Calculated properties

anatase TiO$_2$ co-doped with 1 Al and 1 V on Ti sites per 16 formula units, lowest arrangement found, stress-free, space group P1 by r²SCAN+rVV10 (remark: not checked against measurements) -> smallest of the lattice parameters a, b and c 3.759 Å, intermediate unit-cell dimension 3.773 Å, longest lattice parameter 9.459 Å, formula unit volume V$_{fu}$ 33.53 Å³, max. displacement from ideal site 0.20 Å
Mn(CO)5⁺ formation from gas-phase MnH(CO)5 (e⁻ + MnH(CO)5 → Mn(CO)5⁺ + H + 2e⁻) by r²SCAN-D4//ωB97X-D3(BJ) (remark: not checked against measurements) -> thermodynamic energy threshold E$_{thr}$ at 0 K 10.65 eV
MoF$_2$ bound to the (001) face of β-Mo$_2$N terminated by both molybdenum and nitrogen by rev-vdW-DF2 -> shortest molybdenum-molybdenum bond from adsorbate to surface 2.30 Å, d$_{min}$(F–Mo), adsorbate F to surface Mo 2.15 Å, intra-adsorbate Mo–F bond length 2.02 Å
reaction Rh(Cp)* → Rh* + (Cp)* on Al/Rh-terminated RhAl(110) by RPBE//rev-vdW-DF2 (remark: this method puts whole depositions too far uphill) -> energy change of the surface reaction, each species adsorbed on its own 1.15 eV
amorphous oxide with a metal composition of In:Ga:Zn = 1:2:1, O atom (neighbours Ga at 1.81 Å (which has 4 O), In at 2.10 Å (5 O), In at 2.19 Å (6 O); 2.87 Å from the defect) at an O vacancy (charge +2; the missing O was bonded to 1 In, 1 Ga and 1 Zn; nearest metals Zn at 2.1 Å, Ga at 2.7 Å, In at 2.9 Å, Zn at 3.4 Å and Ga at 3.5 Å) by r²SCAN with half a core hole (remark: such values missed their lab check; a learned potential made the glass; includes a lasting rearrangement of the glass) -> O K-edge NEXAFS onset shift referenced to the same atom without the defect -0.24 eV, ΔE$_{centroid}$ (O K-edge XAS, relative to the same atom without the defect) -0.08 eV
H interstitial in an amorphous In-Ga mixed oxide (In:Ga = 1:2 by moles of metal), mean over sites by HISS (remark: a learned potential made the glass; not checked against measurements; in r2SCAN it would probably ionise first at some sites) -> minimum one-step diffusion barrier for H hopping between metal neighbors in the -1 charge state 0.99 eV
a free-standing (101) film of 8 cation layers cut from polar orthorhombic (Pca21) Hf0.5Zr0.5O2, polar axis c, Hf and Zr in alternate planes, with 1 H2O taken up on each face and 1 × (H⁺ taken off on the positive face and H⁺ added on the negative face) per 37 Å² cell by r²SCAN+rVV10 (remark: not checked against measurements) -> cation layer 1–2 spacing (numbering from the +P face) 1.648 Å, cation layer 2–3 spacing (numbering from the +P face) 1.839 Å, cation layer 3–4 spacing (numbering from the +P face) 1.827 Å, cation layer 4–5 spacing (numbering from the +P face) 1.813 Å, cation layer 5–6 spacing (numbering from the +P face) 1.799 Å, cation layer 6–7 spacing (numbering from the +P face) 1.856 Å
Cu Σ5 (001) twist GB (fcc) with Mg, one solute atom per 0.64 nm² by DFT (PBEsol) (remark: only its sign in r2SCAN was checked against measurements) -> solute-induced change in the work of separation per solute atom in the Rice-Wang model, lowest-energy site on either fracture surface (negative = embrittling) -0.36 eV
adsorbate-free Mo (110) facet, C atom (in C5O5W; bonded to O and W; one of 2 alike) of the adsorbed product of the step W(CO)6 → W(CO)5* + CO*, coverage 0.89 per nm² by PBEsol ΔSCF on r²SCAN+rVV10 geometries (remark: its lab check passed, but had no case like this; the product may have lower forms) -> C 1s core-electron binding energy (CEBE) from E$_F$ on a scale anchored to one measured line 285.79 eV
bare (110) face of tungsten, reaction HfCl4 → HfCl3* + Cl* at a full inhibitor layer of ethanol (bound by EtOH → C2H5O* + ½ H2; 6.7 per nm²), 1.48 nm² cell, gas at 10 Pa by transition-state theory on rev-vdW-DF2//r²SCAN+rVV10 (remark: not checked against measurements; a product has no bond to the surface, and might desorb; from a constrained structure, not a true saddle; includes a rearrangement of the surface; the inhibitors move aside, over an unknown barrier; the top may be a constrained point on the way into the layer; with estimated vibrations) -> log10 k$_r$ (reverse reaction, k$_r$ in s⁻¹) at 250 °C -6.7
a free-standing (110) film of 6 cation layers cut from tetragonal (P42/nmc) HfO2, indexed on a 3.6 × 3.6 × 5.2 Å cell, with 2 HF taken up on each face per 26 Å² cell by r²SCAN+rVV10 (remark: not checked against measurements; it may have no barrier to the lower form; only metastable) -> mean Bader charge of the cations in cation layer 1, counted inward from the surface and averaged over the two faces 2.73 e, mean Bader charge of the cations in cation layer 2, counted inward from the surface and averaged over the two faces 2.66 e, mean Bader charge of the cations in cation layer 3, counted inward from the surface and averaged over the two faces 2.67 e
a-Si$_3$N$_4$ slab terminated by NH$_2$ (4.3 nm⁻²) and NH (4.3 nm⁻²), bis(ethylcyclopentadienyl)ruthenium adsorbed on a full inhibitor layer of trichloro(propyl)silane (bound by Si(nPr)Cl3 + H* → SiC3H7Cl2* + HCl; 2.6 per nm²), 1.16 nm² cell, gas at 10 Pa by transition-state theory on rev-vdW-DF2//r²SCAN+rVV10 (remark: not checked against measurements; one patch of a glass that a learned potential made; the slab has a lower form; with estimated vibrations) -> log10(equilibrium coverage) of the molecularly adsorbed species at 250 °C, as a fraction of sites and with reactions neglected -7.4